MS-B86bl run on RhNiAl (P3m1) (remark: doubtful) finished: average volume per atom = 13.2 Å3/atom
HSE06 run on K5CoSeO2 (P4/mmm, #123) finished: magnetization M = 0.22 Bohr magnetons per atom